{"formula": "a single Mo adatom on Cu(111) with Ta in a quarter of its top layer", "xc": "RPBE", "remark": "the same calculation in r2SCAN+rVV10 missed its lab check on metal adatoms; the adatom is metastable, as it's lower once it enters or rearranges the surface; the adatom is partly embedded, or the surface buckles under it; functionals disagree on its spin; the added element's arrangement is assumed", "adatom adsorption energy, E_ads = E(slab+atom) − E(slab) − E(atom) [eV]": -3.572}